Calculated properties

1. GeSiO$_{4}$ [#5], ordering with C2 symmetry, 12% of pairs unlike: r2SCAN meta-GGA (remark: doubtful: it includes the strain energy of another functional's geometry) relative energy vs. the C2 ordering with 75% heteroatomic pairs -13.91 meV per atom